LAK on r²SCAN geometries run on amorphous InGaZnO4 (cooled at 270 K/ps), H atom (neighbours In at 1.88 Å (which has 4 O), In at 2.07 Å (3 O); nearest O at 2.62 and 2.68 Å) at an O vacancy holding one H (charge -1; as H on metal; the missing O was bonded to 2 In and 1 Zn; nearest metals In at 1.9 Å, In at 2.0 Å, In at 2.6 Å, Ga at 3.2 Å and Ga at 3.3 Å) (remark: such values missed their lab check, which had only other elements; a learned potential made the glass; metals trap two of the electrons, and in HSE06 such forms are almost never as stable as charge +1; includes a lasting rearrangement of the glass) finished: electric quadrupole coupling constant C_Q of the ²H nucleus = 0.054 MHz, quadrupole asymmetry parameter η = 0.23
HSE06 on r²SCAN geometries run on a-InGaZnO (In:Ga:Zn = 1:1:4), H atom (of a hydroxyl; nearest O at 0.979 and 2.30 Å; its O has Zn at 2.00 Å (which has 4 O), In at 2.28 Å (5 O), In at 2.42 Å (3 O)) at interstitial H (charge -1; as a hydroxyl; nearest metals Zn at 2.5 Å, Zn at 2.6 Å, In at 2.7 Å, In at 2.8 Å and Zn at 2.9 Å) (remark: such values missed their lab check, which had only other elements; a learned potential made the glass; it may ionize in a larger cell; metals trap two of the electrons, and in HSE06 such forms are almost never as stable as charge +1) finished: electric quadrupole coupling constant C_Q of the ²H nucleus = 0.263 MHz, quadrupole asymmetry parameter η = 0.00